DFT results

According to DFT-HSE06, Ge incorporated on the Si sublattice paired with Mg incorporated on the Si sublattice in alpha-quartz SiO2 (charge -1, spin 1/2, about C1 symmetry, nucleus: Si with 4 O at 1.61 to 1.63 Å, 3.76 Å from the atom with the most spin) (remark: HSE06, which gave the structure, may spread the hole too far) has a ∫(ρ↑ − ρ↓) dV over the atom's Voronoi cell of 0.000 electrons, a local s-channel spin population (PAW-sphere projection) of -0.002 electrons, a N_p↑ − N_p↓ in the atom's PAW sphere of -0.003 electrons and an atomic d spin population ρ_d (PAW sphere) of 0.004 electrons.